Calculated properties

Q: What does r²SCAN+SOC give for the IrCa$_{6}$Sr$_{2}$(111) surface (space group Fm$\bar{3}$m) (13.0 Å slab) (remark: doubtful: it includes the strain energy of another functional's geometry)?
A: The surface energy is 0.39 J/m².

Q: What does HSE give for the cristobalite-type GeO$_{2}$(101) surface (space group P4$_{1}$2$_{1}$2) (12.3 Å slab)?
A: The surface energy is 0.83 J/m².